First-principles data

Compound  Symmetry  Case  Method  Remark  Surface energy [J/m2]
Ru4PdSi5  P4/mmm  (101) surface plane, 11.4 Å thick  LDA  doubtful: it includes the strain energy of another functional's geometry  2.61